DFT results

At the HSE06 level, CrAl₃Ga (R-3m, no. 166) (remark: doubtful: the cell and its end members may not have kept one structure) shows an E_mix (ref. CrGa₄ and CrAl₄, both Im-3m) of -6.683 meV atom⁻¹.